Computed values

Formula & Symmetry & Case & Method & Remark & r2SCAN+U direction-averaged lattice thermal conductivity κL at 300 K [W m-1 K-1] & κ_lat along the lowest-conductivity axis (T = 300 K, BTE, r²SCAN+U) [W m-1 K-1] & κL,max/κL,min at 300 K from the r²SCAN+U phonon BTE \\
\hline
CuPtO2 & Pmna & temperature: 300 & Boltzmann equation in r2SCAN+U & without scattering by spins & 51.3 & 41.65 & 1.37 \\